Calculated properties

| Compound | Symmetry | Case | Functional | Remark | Result |
|---|---|---|---|---|---|
| KAu5 | P6/mmm | - | DFT-PBEsol | - | resistivity ρ at 300 K 9 μΩ·cm |
| As1 O3 Y1 | P2₁/c | - | DFT (r2SCAN) | - | bulk modulus K 97 GPa |
| Nb1 O3 Tl1 | Fd3̄m | - | hybrid DFT (HSE06) | - | net magnetic moment μ 0.0 μB per atom |
| O6 Sc3 Y1 | Ia3̄ | temperature: 300, mass of: Y, mass: 45.0 | Boltzmann equation in r2SCAN, with Y's mass set to 45 | - | off-diagonal share of the phonon thermal conductivity at room temperature from r2SCAN Boltzmann transport with one atomic species assigned a different mass 12.00 %; four-phonon contribution to the total scattering rate of heat-carrying phonons at room temperature with one element's mass modified (BTE, r2SCAN) 3.0 %; phonon MFP at 50% κL accumulation at room temperature from the r2SCAN BTE with the atomic mass of one element modified 56.7 nm; κL along a at room temperature (BTE, r2SCAN, one element's mass modified) 9.80 W/(m·K); κL along b at room temperature (r2SCAN, phonon BTE, modified mass for one element) 9.80 W/(m·K); κph ∥ c (300 K, phonon BTE, DFT-r2SCAN, modified mass for one element) 9.80 W/(m·K) |
| N3 P1 Si1 | Pna2₁ | - | DFT (r2SCAN) | - | V/N 11 Å^3/atom |
| Bi1 Te3 Y2 (111) surface | P4̄m2 | - | r2SCAN+rVV10 | - | work function Φ 4.3 eV |
| Fe5 Ir3 | Cmmm | - | r2SCAN, with independent particles | - | 193 nm k value of the film 1.94; n (film, λ = 193 nm) 1.20; thickness giving an optical density (OD) of 3 at a wavelength of 193 nm 57 nm |
| Ca2 Lu3 N4 | P3̄m1 | - | the Boltzmann equation for a metal (on r2SCAN's electron-phonon coupling, with PBEsol's spin-orbit correction) | - | electron MFP at room temperature (r²SCAN, incl. SOC correction if any) 78.8 nm; intrinsic (phonon-limited) resistivity ρe-ph at room temperature (r²SCAN plus SOC correction, if any) 9.12 μΩ·cm; r2SCAN resistivity of a square wire of width 8 nm at room temperature, including any spin-orbit correction 36.4 μΩ·cm; electron Drude lifetime τD at room temperature from r2SCAN, with spin–orbit correction if any 136.3 fs; resistivity anisotropy ρ_max/ρ_min (r2SCAN, with any spin-orbit correction) 190.45; phonon-limited resistivity at room temperature along the most conductive direction (r2SCAN, with any spin-orbit correction) 6.10 μΩ·cm |
| Cd1 Sb4 Zn1 | P2₁2₁2₁ | - | DFT (r2SCAN) | - | theoretical bandgap 0.9 eV |
| N5 Ti4 V1 | I4/m | - | DFT (r2SCAN) | - | density 5.51 g cm⁻³; formation energy with respect to competing phases 8 meV per atom; cohesive energy Ec 6.55 eV atom⁻¹; DOS at the Fermi level 0.27 per eV per atom |
| WMoSe2S2 | P-6m2 | carriers: electrons | PBEsol, with HSE06's band energies | - | relative contribution of acoustic phonons to the resistivity for conduction electrons, to the nearest 5 per cent 30 %; HSE06 electron DOS effective mass 1.46 m_0 |
| chalcopyrite CuBSe₂ | I4̄2d | temperature: 900, bands: hse06, carriers: electrons, doping: 19 | phonons at Γ and the response to a field (r2SCAN) | - | static dielectric constant used in AMSET 9.9; effective polar optical phonon energy 46 meV |
| Ag1 Ca1 F1 Te1 | P4/nmm | - | DFT (r2SCAN) | - | density 5.87 g cm⁻³; formation energy with respect to competing phases 38 meV per atom; cohesive energy Ec 4.10 eV atom⁻¹ |
| chalcopyrite LiInTe2 | I-42d | wavelength: 470, thickness: 400, diameter: 20, bias: 0.8, gap: HSE06, bands: semilocal | AMSET (on r2SCAN's bands) | - | electron mobility in the photodiode 124.4 cm²/(V s); hole mobility in the photodiode 27.5 cm²/(V s) |
| Bi1 Nb1 O7 Pb1 Zr1 | P4₁ | - | r2SCANh | without LO-TO splitting | top zone-centre optical mode 848 cm-1 |
| Ca1 Cd1 S1 Se1 | R3m | - | HSE06+D3 | - | theoretical bandgap 3.0 eV |
| As3 Ga1 Mn2 Sr1 | R3m | double counting: fixed, bands: r2scan, kelvin: 600 | r2SCAN+DMFT at 600 K with a fixed double counting | - | relative change in resistivity for a tenfold reduction in the assumed scattering rate 59 % |
| double perovskite Ba₂ScSbO₆ | - | - | DFT (r2SCAN) | - | bulk modulus K 154 GPa |
| Ag3 Sc1 | I4/mmm | - | G0W0@r2SCAN | - | hot-electron lifetime at 2 eV (G0W0) 3.2 fs; electron IMFP at 2 eV (G0W0) 0.7 nm; electron IMFP at 5 eV (G0W0) 0.4 nm; quasihole lifetime at 2 eV from one-shot GW 5.0 fs; G0W0 hole inelastic mean free path at 2 eV 4.3 nm |
| Zr5N4 | I4/m | - | linear response in r2SCAN | - | electron-phonon interaction constant λ 0.81 |
| Mo2 V3 W6 (201̄) surface | C2/m | - | DFT (r2SCAN) | - | surface energy γ 3.6 J/m^2 |
| TiAl5 | P6322 | - | DFT (r2SCAN) | - | ΔHf -0.2 eV atom⁻¹ |
| P1 Si1 | P6₃/mmc | - | r2SCAN+rVV10 | - | shear elastic modulus 31 GPa; modulus of elasticity in tension 75 GPa |
| Ni1 Rh2 Y3 (112̄1) surface | P3̄m1 | spin-restricted | DFT (r2SCAN) | - | surface energy γ 1.4 J/m^2 |